formula, symmetry, system, theory, remark, result, expt.
NiCoFe(110) slab, #107, slab thickness = 5.2 Å, DFT (PBEsol), -, DOS near E_F (about ±0.2 eV) 1.240 states/eV per atom; spin polarization ratio near the Fermi energy -68.15 %; maximum spin magnetic moment on a single atom 2.897 Bohr magnetons, -
LuS, -, "slab cut parallel to the (001) plane, thickness: approx. 11 Å", DFT-LDA, -, DOS near E_F (about ±0.2 eV) 0.497 states/eV per atom, -
alpha-GdC2, -, -, DFT (PBEsol), not the ground state, DOS near E_F (about ±0.2 eV) 0.337 states/eV per atom; mean magnitude of the group velocity on the Fermi surface 6.799 10⁵ m/s; spin polarization ratio near the Fermi energy -29.72 %; maximum spin magnetic moment on a single atom 6.736 Bohr magnetons, -
Zr2Si(101) slab, #140, slab thickness = 8.2 Å, AM05, -, DOS near E_F (about ±0.2 eV) 0.854 states/eV per atom, -
PdCo(10-10) slab, #166, slab thickness = 6.2 Å, r2SCAN+rVV10, -, DOS near E_F (about ±0.2 eV) 0.877 states/eV per atom; spin polarization ratio near the Fermi energy -68.41 %; maximum spin magnetic moment on a single atom 2.153 Bohr magnetons, -
VTa2C3, #164, -, DFT (PBE), -, DOS near E_F (about ±0.2 eV) 0.406 states/eV per atom; VRH shear modulus G 204.6 GPa; VRH-averaged elastic modulus E 502.9 GPa; elastic modulus C11 572.9 GPa; elastic modulus C12 157.4 GPa; elastic modulus C13 199.1 GPa, -
GaInNAs, #160, -, DFT (PBE), -, DOS near E_F (about ±0.2 eV) 0.108 states/eV per atom, -
NiAs-type PtSb, P63/mmc, "(10-10) surface, 11.0 Å film", WC, -, DOS near E_F (about ±0.2 eV) 0.470 states/eV per atom, -
ordered Zr0.5Ti0.5Se2, #10, "ultrathin sheet, number of layers: 1", DFT-LDA, doubtful, DOS near E_F (about ±0.2 eV) 0.177 states/eV per atom, -
TaN, -, "slab cut parallel to the (11-20) plane, ca. 10 Å thick, outermost tantalum exchanged for tungsten", r2SCAN meta-GGA, -, DOS near E_F (about ±0.2 eV) 0.398 states/eV per atom, -
YCl, R-3m, "sheet, 1 layer", DFT (PBEsol), -, DOS near E_F (about ±0.2 eV) 1.782 states/eV per atom, -
Cd3Ca, #221, -, DFT (PBEsol), -, DOS near E_F (about ±0.2 eV) 0.563 states/eV per atom, -
Al3Rh(110) slab, #123, slab thickness = 8.0 Å, DFT-LDA, -, DOS near E_F (about ±0.2 eV) 0.537 states/eV per atom, -
VGe2As, #160, "ultrathin sheet, 2 layers thick", DFT-LDA, -, DOS near E_F (about ±0.2 eV) 0.556 states/eV per atom, -
HfSeTe, #156, "ultrathin sheet, 4 layers thick", rev-vdW-DF2, -, DOS near E_F (about ±0.2 eV) 0.197 states/eV per atom, -
ordered W0.5Mo0.5N, #156, -, DFT-LDA, -, DOS near E_F (about ±0.2 eV) 0.616 states/eV per atom; VRH shear modulus G 69.78 GPa; VRH-averaged elastic modulus E 194.7 GPa; elastic modulus C11 370.3 GPa; elastic modulus C12 206.1 GPa; elastic modulus C13 284.0 GPa, -
Hf3Ge2(100) slab, #127, slab thickness = 10.6 Å, DFT (PBE), -, DOS near E_F (about ±0.2 eV) 0.808 states/eV per atom, -
SnGe5, #156, -, rev-vdW-DF2, -, DOS near E_F (about ±0.2 eV) 0.068 states/eV per atom, -
V2CB, #123, -, DFT-LDA, -, DOS near E_F (about ±0.2 eV) 0.470 states/eV per atom; mean magnitude of the group velocity on the Fermi surface 3.644 10⁵ m/s, -
TiAu4, I4/m, -, WC, -, DOS near E_F (about ±0.2 eV) 0.704 states/eV per atom, -
FeB-type TiSi, Pnma, "(010) surface, 5.4 Å film", DFT-LDA, -, DOS near E_F (about ±0.2 eV) 0.623 states/eV per atom, -
Ti2HfCN2, Imm2, -, r2SCAN meta-GGA, -, DOS near E_F (about ±0.2 eV) 0.358 states/eV per atom, -
Cu3Au-type Pt3Mn, -, -, r2SCAN meta-GGA, -, DOS near E_F (about ±0.2 eV) 0.725 states/eV per atom; mean magnitude of the group velocity on the Fermi surface 4.707 10⁵ m/s; spin polarization ratio near the Fermi energy 20.21 %; maximum spin magnetic moment on a single atom 4.089 Bohr magnetons, "ordered moment = 3.6 μB (Cu3Au type, for Mn, 77 K, atomically ordered)"
Ga2NbScSb2, #38, -, DFT (PBEsol), -, DOS near E_F (about ±0.2 eV) 0.356 states/eV per atom, -
Hf2CN(11-20) slab, #166, slab thickness = 6.4 Å, DFT (PBEsol), -, DOS near E_F (about ±0.2 eV) 0.548 states/eV per atom, -
PdIr(110) slab, #123, slab thickness = 5.8 Å, DFT (PBEsol), -, DOS near E_F (about ±0.2 eV) 1.700 states/eV per atom, -
MgLi2(100) slab, #63, slab thickness = 4.9 Å, DFT (PBEsol), -, DOS near E_F (about ±0.2 eV) 0.592 states/eV per atom, -
YCo2Ge2, I4/mmm, "(100) surface, 5.9 Å film", DFT (PBE), -, DOS near E_F (about ±0.2 eV) 0.893 states/eV per atom, -
CV2(11-20) slab, #164, slab thickness = 5.7 Å, DFT (PBEsol), -, DOS near E_F (about ±0.2 eV) 0.774 states/eV per atom; spin polarization ratio near the Fermi energy 8.96 %; maximum spin magnetic moment on a single atom 0.555 Bohr magnetons, -
Ge3C(11-20) slab, #156, slab thickness = 5.4 Å, DFT (PBE), -, DOS near E_F (about ±0.2 eV) 0.633 states/eV per atom, -
GaSe(10-10) slab, #194, slab thickness = 16.3 Å, DFT-LDA, -, DOS near E_F (about ±0.2 eV) 0.298 states/eV per atom, -
W3Ti2(100) slab, #12, slab thickness = 12.9 Å, DFT (PBEsol), -, DOS near E_F (about ±0.2 eV) 1.196 states/eV per atom, -